PoTe [Fm-3m]
functional: r²SCAN+rVV10
net spin moment: 0.00 Bohr magnetons per atom

RbXeF5 [Cmc21]
functional: hybrid DFT (HSE06)
calculated band gap E_g: 5.32 eV

LaLuO2F2 [P2/c]
functional: DFT (PBEsol)
heat of formation: -3.85 eV atom⁻¹

Y2NiSi2 [Cmcm]
functional: DFT (r2SCAN)
net spin moment: 0.00 Bohr magnetons per atom

Li9Mg3Ge4 [Pmm2]
functional: DFT (PBE)
heat of formation: -0.33 eV atom⁻¹

ZnAlCrO4 [P-4m2]
functional: r²SCAN+U
density: 5.01 g/cc
E_compound − E_competing phases: 2 meV atom⁻¹

KNaCdTe2 [Cccm]
functional: DFT (r2SCAN)
V/N: 35.1 Å3/atom

Rb2NiP2 [Cmcm]
functional: DFT (r2SCAN)
incompressibility: 24 GPa

CaSiF6 [Fm-3m]
functional: r²SCAN0
calculated band gap E_g: 11.04 eV

TbCrO4 [I41/amd]
functional: r²SCAN+U
density: 5.73 g/cc
E_compound − E_competing phases: -13 meV atom⁻¹

KMgNbOF5 [P4mm]
functional: DFT (r2SCAN)
heat of formation: -3.25 eV atom⁻¹

Sr3W2O9 [R-3m]
functional: hybrid DFT (HSE06)
calculated band gap E_g: 4.00 eV

hexagonal antiperovskite Ba3SbN
functional: DFT (r2SCAN)
density: 5.46 g/cc
E_compound − E_competing phases: -135 meV atom⁻¹
cohesive energy of the solid: 3.78 eV atom⁻¹

Cs2UPoO6 [Fm-3m]
functional: DFT (r2SCAN)
net spin moment: 0.00 Bohr magnetons per atom

CoAlF6 [P-1]
functional: r²SCAN+U
density: 3.71 g/cc

Ti2AgC [P63/mmc]
functional: DFT (r2SCAN)
V/N: 14.1 Å3/atom

YbNiC2 [Amm2]
functional: DFT (r2SCAN)
largest atomic magnetic moment: 0.33 μ_B
saturation magnetization: 0.09 T
magnitude of the spin polarisation of the Fermi-level density of states: 83 %
E(lowest non-FM order) − E(FM): 1 meV per magnetic atom

serpentine Co3Si2O5(OH)4 [P31m]
functional: r²SCAN+U+rVV10
heat of formation: -1.82 eV atom⁻¹

CaFeTc2O6 [P42/nmc]
functional: r²SCAN+U
V/N: 11.1 Å3/atom

Pd2HgSb2 [P21/m], non-spin-polarized
functional: r²SCAN+rVV10
heat of formation: -0.32 eV atom⁻¹

NaRuO2 [Fd-3m]
functional: DFT (r2SCAN)
heat of formation: -1.29 eV atom⁻¹

Cr2SbAsO6 [Pmc21]
functional: hybrid DFT (HSE06)
calculated E_g^dir: 2.53 eV

Cu(OH)F [P21/c]
functional: PBE0
largest atomic magnetic moment: 0.79 μ_B
saturation magnetization: 0.29 T
E(lowest non-FM order) − E(FM): 2 meV per magnetic atom

Cs2ZnCo2Te4 [P42/nnm]
functional: r²SCAN+rVV10
density: 5.49 g/cc
E_compound − E_competing phases: 76 meV atom⁻¹
cohesive energy of the solid: 3.17 eV atom⁻¹

NaEu3GdS5 [Cm]
functional: DFT (PBE)
heat of formation: -2.04 eV atom⁻¹

NaCu(CN)2 [P3m1]
functional: DFT (r2SCAN)
heat of formation: 0.03 eV atom⁻¹

CoMnS2 [R3m]
functional: r²SCAN+rVV10
V/N: 19.2 Å3/atom

Mn2OsPdSb2 [P-4m2]
functional: DFT (PBE)
heat of formation: 0.02 eV atom⁻¹

Ti3Ta2Al12Si3 [I-4m2], non-spin-polarized
functional: DFT (PBE)
elastic shear modulus: 93 GPa
Young's modulus (Y): 222 GPa

wurtzite CdS [P63mc]
functional: HSEsol
net spin moment: 0.00 Bohr magnetons per atom

Ti3Ru4Sn4 [R-3m]
functional: DFT (r2SCAN)
V/N: 18.9 Å3/atom

Y2Ir3Al [R-3m]
functional: DFT (r2SCAN)
density: 12.15 g/cc
cohesive energy of the solid: 6.51 eV atom⁻¹
total density of states (TDOS) at E_F: 0.476 per eV per atom